| crystal | system | theory | remark | result |
|---|---|---|---|---|
| perovskite compound GdScO3 | (001) film at -2% biaxial strain, space group P21/m, pseudocubic axes a ≤ b | GGA-PBEsol | the same calculation in PBEsol on the r2SCAN+rVV10 structure missed its lab check | a-axis high-frequency permittivity ε_∞ 4.96; ε_∞ along b 4.67; optical-frequency dielectric constant for E ∥ c 4.95 |
| polar orthorhombic (Pca21) HfO2 with Sr on 6.25% of the cation sites and compensating vacancies on 3.12% of the O sites | (111) film at 0% biaxial strain, one quasi-random Hf30Sr2O62 cell, single domain, axis 1 the long one and 3 along the polarization as counted from fluorite | r²SCAN | not checked against measurements | elastic stiffness constant C44 90 GPa; elastic stiffness constant C55 76 GPa; elastic stiffness constant C66 107 GPa |
| decomposition of surface-bound Al(CH3)I to surface-bound AlI and CH3 on aluminum-terminated Al3Ta(110) | - | harmonic transition-state theory on RPBE//rev-vdW-DF2 | the saddle has no imaginary mode on a rigid slab; the surface itself rearranges | log10 of the forward rate constant in s⁻¹ at 200 °C 2.9; log10 of the forward rate constant in s⁻¹ at 300 °C 4.5; log10 of the forward rate constant in s⁻¹ at 400 °C 5.6 |
| the reaction HCOOH* → COOH* + H* on Ru(0001) precovered with 1.9 (EtCp) per nm² | 1.59 nm² cell | harmonic transition-state theory on RPBE//rev-vdW-DF2 | any barrier to entering the layer is left out | log10 of the probability of reaction per impinging gas molecule at 300 °C, provided the layer does not block it -11.8 |